| Crystal | Symmetry | Method | Result | experiment |
|---|---|---|---|---|
| rhombohedral FeAuF$_{6}$ | R$\bar{3}$, #148 | r2SCAN+U | volumetric mass density 5.67 g/cm^3; formation energy with respect to competing phases 88 meV per atom | - |
| tetragonal Gd$_{2}$O$_{2}$Br | I4/mmm, #139 | r2SCAN+rVV10 | volumetric mass density 7.52 g/cm^3; cohesive energy per atom 6.31 eV/atom | - |
| Li2MnCl4 | Imma | r2SCAN+U+rVV10 | volumetric mass density 2.48 g/cm^3; formation energy with respect to competing phases -1 meV per atom | - |
| monoclinic In$_{2}$Te$_{3}$ | P2$_{1}$, #4 | r2SCAN+rVV10 | volumetric mass density 4.95 g/cm^3; formation energy with respect to competing phases 40 meV per atom; cohesive energy per atom 2.94 eV/atom | In2Te3 (F-43m): density 5.798 g/cm³ (X-ray), cohesive energy 2.72 eV per atom (heats of formation) |
| rhombohedral PbSn(BO$_{3}$)$_{2}$ | R$\bar{3}$, #148 | r²SCAN | volumetric mass density 6.08 g/cm^3; formation energy with respect to competing phases -2 meV per atom; cohesive energy per atom 5.70 eV/atom | - |
| La2Mn2O3Se2 | I4/mmm | r²SCAN | volumetric mass density 6.09 g/cm^3; formation energy with respect to competing phases -7 meV per atom; cohesive energy per atom 5.64 eV/atom | - |
| hexagonal Ta$_{3}$W$_{2}$Al$_{3}$B | P6$_{3}$/mcm, #193 | GGA-PBE | volumetric mass density 12.20 g/cm^3; formation energy with respect to competing phases 25 meV per atom; cohesive energy per atom 6.75 eV/atom; D(E$_{F}$) 0.47 per eV per atom | - |
| SiCCl3F3 | C2/m | r2SCAN+D4 | volumetric mass density 2.03 g/cm^3; formation energy with respect to competing phases 336 meV per atom | - |
| tetragonal VCo$_{3}$Si$_{6}$ | P$\bar{4}$c2, #116 | r²SCAN | volumetric mass density 5.35 g/cm^3; cohesive energy per atom 4.94 eV/atom | - |
| monoclinic Na$_{2}$SiSe$_{3}$ | Cc, #9 | r²SCAN | volumetric mass density 3.33 g/cm^3; formation energy with respect to competing phases 31 meV per atom; cohesive energy per atom 3.39 eV/atom | - |
| monoclinic RhSi | P2$_{1}$/c, #14 | GGA-PBE | volumetric mass density 8.09 g/cm^3; formation energy with respect to competing phases 13 meV per atom; cohesive energy per atom 5.95 eV/atom; D(E$_{F}$) 0.08 per eV per atom | RhSi (cubic, P213): density 8.513 g/cm³ |
| cubic RbSn | P$\bar{4}$3m, #215 | r²SCAN | volumetric mass density 3.62 g/cm^3; cohesive energy per atom 2.19 eV/atom | - |
| MgFeMoO4 | Imma | r2SCAN+U | volumetric mass density 4.98 g/cm^3; formation energy with respect to competing phases 19 meV per atom | - |
| orthorhombic TaMnFe | Imma, #74 | r²SCAN | volumetric mass density 11.89 g/cm^3; cohesive energy per atom 5.37 eV/atom; D(E$_{F}$) 0.51 per eV per atom | - |
| rhombohedral KSrCl$_{3}$ | R3c, #161 | r2SCAN+rVV10 | volumetric mass density 2.38 g/cm^3; formation energy with respect to competing phases 54 meV per atom; cohesive energy per atom 3.99 eV/atom | - |
| Ba2Sr2BiBr5 | Immm | r2SCAN+rVV10 | volumetric mass density 4.57 g/cm^3; formation energy with respect to competing phases 55 meV per atom; cohesive energy per atom 3.97 eV/atom | - |